{"compound": "Cu2C3S3", "space_group": "P-1, #2", "method": "r²SCAN", "Cu 3d orbital occupancy per atom": 9.7, "centroid of the occupied Cu 3d PDOS (EF = 0) [eV]": -2.68, "C 2p orbital occupancy per atom": 3.0, "S 3p orbital occupancy per atom": 4.4, "centroid of the occupied S 3p PDOS (EF = 0) [eV]": -4.34}
{"compound": "Y2HfO5", "space_group": "Pnma, #62", "method": "r²SCAN", "Y 4d orbital occupancy per atom": 1.1, "centre of gravity of the occupied Y 4d states with respect to the top of the valence band [eV]": -2.20, "Hf 5d orbital occupancy per atom": 1.7, "centre of gravity of the occupied Hf 5d states with respect to the top of the valence band [eV]": -2.99, "O 2p orbital occupancy per atom": 4.9, "centre of gravity of the occupied O 2p states with respect to the top of the valence band [eV]": -1.74}
{"compound": "K5Np2F12", "space_group": "P-1", "method": "r2SCAN+U", "F 2p orbital occupancy per atom": 5.6, "centroid of the occupied F 2p PDOS (EF = 0) [eV]": -5.33}
{"compound": "La2Si2I", "space_group": "Imma, #74", "method": "r2SCAN+rVV10", "La 5d orbital occupancy per atom": 2.2, "centroid of the occupied La 5d PDOS (EF = 0) [eV]": -2.81, "La 4f orbital occupancy per atom": 0.2, "centroid of the occupied La 4f PDOS (EF = 0) [eV]": -2.24, "Si 3p orbital occupancy per atom": 2.7, "centroid of the occupied Si 3p PDOS (EF = 0) [eV]": -3.08}
{"compound": "Ti4GaP", "space_group": "P4/mcc, #124", "method": "r²SCAN", "P 3p orbital occupancy per atom": 3.7, "centroid of the occupied P 3p PDOS (EF = 0) [eV]": -4.67}
{"compound": "cristobalite-type boron arsenate", "space_group": "I-4, #82", "method": "r²SCAN", "B 2p orbital occupancy per atom": 1.0, "centre of gravity of the occupied B 2p states with respect to the top of the valence band [eV]": -5.40, "As 4s orbital occupancy per atom": 0.6, "centre of gravity of the occupied As 4s states with respect to the top of the valence band [eV]": -9.33, "As 4p orbital occupancy per atom": 1.2, "centre of gravity of the occupied As 4p states with respect to the top of the valence band [eV]": -5.06}
{"compound": "BiAuSnTe3", "space_group": "P2_1/m, #11", "method": "r2SCAN+rVV10", "Bi 6s orbital occupancy per atom": 2.0, "centre of gravity of the occupied Bi 6s states with respect to the top of the valence band [eV]": -10.83, "Bi 6p orbital occupancy per atom": 2.6, "Au 5d orbital occupancy per atom": 9.7, "centre of gravity of the occupied Au 5d states with respect to the top of the valence band [eV]": -4.26, "Sn 5s orbital occupancy per atom": 1.9}
{"compound": "BaPt2In2", "space_group": "C2/c", "method": "r²SCAN", "Ba 5p orbital occupancy per atom": 6.0, "centroid of the occupied Ba 5p PDOS (EF = 0) [eV]": -13.77, "Pt 5d orbital occupancy per atom": 9.2, "centroid of the occupied Pt 5d PDOS (EF = 0) [eV]": -3.14, "In 5s orbital occupancy per atom": 1.3, "centroid of the occupied In 5s PDOS (EF = 0) [eV]": -5.79}
{"compound": "Na7O2At3", "space_group": "I4/mmm, #139", "method": "r²SCAN", "O 2p orbital occupancy per atom": 5.4, "centre of gravity of the occupied O 2p states with respect to the top of the valence band [eV]": -0.25, "At 6p orbital occupancy per atom": 5.6, "centre of gravity of the occupied At 6p states with respect to the top of the valence band [eV]": -2.40}
{"compound": "CsCd4As3", "space_group": "P4/mmm, #123", "method": "r2SCAN+rVV10", "Cs 5p orbital occupancy per atom": 6.0, "centre of gravity of the occupied Cs 5p states with respect to the top of the valence band [eV]": -9.19, "Cd 4d orbital occupancy per atom": 10, "centre of gravity of the occupied Cd 4d states with respect to the top of the valence band [eV]": -9.01, "As 4s orbital occupancy per atom": 1.9, "centre of gravity of the occupied As 4s states with respect to the top of the valence band [eV]": -10.58}
{"compound": "claudetite II (arsenious oxide)", "space_group": "P2_1/c, #14", "method": "r2SCAN+rVV10", "As 4s orbital occupancy per atom": 1.4, "centre of gravity of the occupied As 4s states with respect to the top of the valence band [eV]": -7.32, "As 4p orbital occupancy per atom": 1.7, "centre of gravity of the occupied As 4p states with respect to the top of the valence band [eV]": -4.15, "O 2p orbital occupancy per atom": 4.9, "centre of gravity of the occupied O 2p states with respect to the top of the valence band [eV]": -3.71}
{"compound": "Sr3AcV2O8", "space_group": "C2, #5", "method": "r2SCAN+U", "O 2p orbital occupancy per atom": 5.0, "centre of gravity of the occupied O 2p states with respect to the top of the valence band [eV]": -4.05}